DFT results

A nearest-neighbor Se_Si–V_Si pair in diamond cubic silicon (charge 0, spin 1, about C3v symmetry, nucleus: Si with 4 Si at 2.36 Å, 3.96 Å from the atom with the most spin, mean of 3 alike) was studied in DD-PBE0 on HSE06 geometries (remark: the ground state is unsure), where its Voronoi spin population of the atom equals 0.025 electrons.